Calculated properties

Task: estimate the PBEsol result for Sr2Ag [Pnnm, #58].
Answer: electronic density of states near the Fermi level (within about 0.2 eV) 0.683 states/eV per atom, shear modulus (VRH average) 7.38 GPa, Hill Young's modulus EH 19.61 GPa, Voigt-Reuss-Hill Poisson ratio ν_VRH 0.328, vL (polycrystal) 2.764 km/s and polycrystalline transverse sound velocity 1.399 km/s

Task: estimate the HSE06 result for TiNbC [R-3m, #166].
Answer: electronic density of states near the Fermi level (within about 0.2 eV) 0.422 states/eV per atom

Task: estimate the PBEsol result for Au4PdIn [C2/m, #12].
Answer: electronic density of states near the Fermi level (within about 0.2 eV) 0.324 states/eV per atom, directionally averaged bare plasma frequency 6.995 eV and directionally averaged resistivity–mean free path product 10.09 10⁻¹⁶ Ω m²

Task: estimate the r2SCAN+rVV10 result for TaPt2 [Cmcm, #63].
Answer: electronic density of states near the Fermi level (within about 0.2 eV) 0.356 states/eV per atom

Task: estimate the HSE06 result for ZrV2Al2 [P4/mbm, #127] (on the lattice of ZrTi2Al2).
Answer: electronic density of states near the Fermi level (within about 0.2 eV) 0.700 states/eV per atom

Task: estimate the HSE06 result for Sr2Au3Ge [R-3m, #166] (-0.75% biaxial strain in the (0001) plane).
Answer: electronic density of states near the Fermi level (within about 0.2 eV) 0.406 states/eV per atom, E(ε) − E(0) 0.660 meV/atom and mean in-plane stress (negative in compression) -0.586 GPa

Task: estimate the HSE06 result for Pd2Ni3Sn2 [R-3m, #166].
Answer: electronic density of states near the Fermi level (within about 0.2 eV) 0.404 states/eV per atom

Q: What does PBEsol give for SrPb2SnO [P4/mmm, #123] (remark: doubtful)?
A: The electronic density of states near the Fermi level (within about 0.2 eV) is 0.207 states/eV per atom.

Q: What does MS-PBEl give for TiNbTaN3 [Cm]?
A: The electronic density of states near the Fermi level (within about 0.2 eV) is 0.521 states/eV per atom.

Q: What does LDA give for BaCa2MgO [P4/mmm]?
A: The electronic density of states near the Fermi level (within about 0.2 eV) is 0.520 states/eV per atom.

Task: estimate the LDA result for Y2RuAl [P4/mmm, #123].
Answer: electronic density of states near the Fermi level (within about 0.2 eV) 0.538 states/eV per atom and average vF 4.630 10⁵ m/s

Q: What does r2SCAN+D3(BJ) give for CdLa3O [Pm-3m, #221] (remark: doubtful)?
A: The electronic density of states near the Fermi level (within about 0.2 eV) is 0.607 states/eV per atom.

Task: estimate the N12 result for GaH3 [Immm].
Answer: electronic density of states near the Fermi level (within about 0.2 eV) 0.145 states/eV per atom

Q: What does TM give for TaWSiC3 [P3m1, #156]?
A: The electronic density of states near the Fermi level (within about 0.2 eV) is 0.385 states/eV per atom.

Q: What does vdW-DF3-opt2 give for Nb2Si [P6_3/mmc, #194]?
A: The electronic density of states near the Fermi level (within about 0.2 eV) is 0.861 states/eV per atom.

Q: What does HSE06 give for Mo2IrZn [P4/mmm, #123] (on the lattice of Fe2IrZn)?
A: The electronic density of states near the Fermi level (within about 0.2 eV) is 0.647 states/eV per atom and the average vF is 5.012 10⁵ m/s.